model ruthenium native oxide, disordered RuO2 on Ru(0001), OH density 3.8 per nm², reaction O-H* + HfCl4 → O-HfCl3* + HCl at a full inhibitor layer of acetic acid (bound by AcOH + OH* → C2H3O2* + H2O; 3.8 per nm²), less one molecule per cell,, surface cell area 1.57 nm² | optB88-vdW//r²SCAN+rVV10 (remark: not checked against measurements; from a constrained structure, not a true saddle; its electronic state is in doubt; one patch of a glass that a learned potential made; the reference layer relaxed to a lower form; the true top may be higher) | transition-state level, with the zero of energy at the separated reactants: -1.17 eV | activation energy from the adsorbed state: 0.53 eV | shift of the transition-state energy by the inhibitor, inhibited less uninhibited surface, each at its best site: -0.28 eV
hydroxylated ZrO2(-111) in the monoclinic phase, with 4.5 bridging OH/nm², reaction [C4H8O]H* + Hf(NMe2)4 → [C4H8O]Hf(NMe2)3* + HNMe2 (Hf(NMe2)4 = tetrakis(dimethylamido)hafnium) at a full inhibitor layer of butanal (bound by butanal + H* → C4H9O*; 3.0 per nm²), surface cell area 1.33 nm² | r²SCAN+rVV10 (remark: not checked against measurements; the top may be a constrained point on the way into the layer) | transition-state level, with the zero of energy at the separated reactants: -0.06 eV